{"compound": "dissociation of adsorbed AlH3Br into adsorbed AlH2Br and H on Mo(110)", "method": "r²SCAN+rVV10//rev-vdW-DF2", "remark": "the same calculation in rev-vdW-DF2 missed its lab check; a bond is so stretched that an adsorbate may be little more than its pieces", "activation barrier from the adsorbed reactant [eV]": 0.08}
{"compound": "pair of neutral N and Ir atoms in vacuum", "system": "spin-polarized (unrestricted), lowest state found", "method": "scalar-relativistic r²SCAN", "expectation value of S² (0.5 Å apart)": 2.02, "expectation value of S² (0.6 Å apart)": 2.00, "expectation value of S² (0.7 Å apart)": 0.00, "expectation value of S² (0.8 Å apart)": 0.00, "expectation value of S² (0.9 Å apart)": 0.00, "expectation value of S² (1 Å apart)": 0.00}